According to rigid-ion Morse (force field), MgO (110) (8.9-Å-thick slab) has a specific surface energy of 2.02 J m⁻². Measurements on MgO (Fm-3m) find a mean surface energy of 1.2 J/m² (approximate).
According to r²SCAN, the point defect O<sub>i</sub><sup>×</sup> in Zr<sub>2</sub>CN in R-3m, no. 166 (28-atom supercell, elemental reference states) (remark: doubtful: it includes the strain energy of another functional's geometry) has a formation energy E<sub>f</sub> of -0.25 eV.
According to GGA-PBEsol, Sn<sub>9</sub>Si<sub>7</sub> in Cm, no. 8 has a ΔH<sub>f</sub> of 0.14 eV per atom.
According to WC, InSc<sub>3</sub>N<sub>4</sub> (11-20) in R-3m, no. 166 (4.8-Å-thick slab) has a work function φ of 3.39 eV.
At the GGA-PBEsol level, Fe<sub>3</sub>Mn (11-20) in P-6m2, no. 187 (4.9-Å-thick slab) (remark: doubtful: the cells may differ in a second way, such as a distortion that only some of them made, so their differences needn't come from the stated change) shows a specific surface energy of 3.99 J m⁻².
According to r²SCAN, a (100)-oriented film of CdPtHf<sub>4</sub> (~12 Å slab cut parallel to {001} of the tetragonal parent structure, with Zr occupying the outermost Hf sites) has a work function φ of 4.04 eV.
According to HSE, Ti<sub>2</sub>ZrHfS<sub>8</sub> in P1, no. 1 (remark: doubtful: it includes the strain energy of another functional's geometry) has an enthalpy of mixing ΔH<sub>mix</sub> from the Pc end members HfTiS<sub>4</sub> and ZrTiS<sub>4</sub> of 0.067 meV per atom.
At the SevenNet-l3i5 (machine-learned potential) level, 3R-WS<sub>2</sub> in R3m, no. 160 (remark: doubtful: it includes the strain energy of another functional's geometry) shows a ΔH<sub>f</sub> of -0.81 eV per atom. Measurements on WS2 (C7, P63/mmc) find a formation enthalpy of -259.4 kJ/mol (298.15 K).
At the GGA-PBE level, InAlGaScO<sub>6</sub> in R3, no. 146 shows a ΔH<sub>f</sub> of -2.39 eV per atom.
At the PW91 level, Ag<sub>3</sub>Pt (111) in Pm-3m, no. 221 (9.3-Å-thick slab) shows a calculated electronic band gap of 0.00 eV.
At the SCAN level, the (001) surface of α-cristobalite SiO2 in P41212 (8.9 Å film) shows a conduction band minimum below the vacuum level of 4.51 eV. In experiments on SiO2 (amorphous), the electron affinity is 0.9 eV (298 K).
At the LDA+U level, bronze-phase TiO<sub>2</sub> (100) (11.8-Å-thick slab) (remark: doubtful: it includes the strain energy of another functional's geometry) shows a specific surface energy of 1.11 J m⁻². Experiment gives TiO2 (rutile, P42/mnm) a mean surface energy of 2.2 J/m² (surface enthalpy).
At the GGA-PBE level, ZrHfSr<sub>2</sub>O<sub>6</sub> in P4/mmm, no. 123 shows an atomic volume of 14.4 Å3/atom.
At the r²SCAN level, 1T-TaS<sub>2</sub> in P-3m1, no. 164 shows a density of states N(E) averaged over approximately E<sub>F</sub> ± 0.4 eV of 0.447 states/eV per atom.
At the HSE level, hexagonal-diamond Ge (11-20) in P6<sub>3</sub>/mmc, no. 194 (film thickness: 4.1 Å, termination: H) shows a calculated electronic band gap of 3.41 eV.
According to MACE-MPA-0 (machine-learned potential), the point defect V<sub>Nb</sub><sup>×</sup> in MoNb<sub>2</sub>N<sub>3</sub> in P-6m2, no. 187 (24-atom supercell, elemental reference states) has a formation energy E<sub>f</sub> of 2.20 eV.